DFT results

tetragonal In₃Se (I4/mmm) by PBEsol+SOC (remark: doubtful: it includes the strain energy of another functional's geometry) => energy difference ΔE with respect to the Imm2 phase 54.99 meV per atom
TiPtO4 (P2/m) by SCAN+rVV10 => energy difference ΔE with respect to the Imm2 phase -10.46 meV per atom
SnS (P63/mmc) by HSE06 (remark: doubtful: it includes the strain energy of another functional's geometry) => energy difference ΔE with respect to the Imm2 phase 112.5 meV per atom
orthorhombic GaZnLa (Imma) by HISS+SOC (remark: doubtful: it includes the strain energy of another functional's geometry) => energy difference ΔE with respect to the Imm2 phase 89.89 meV per atom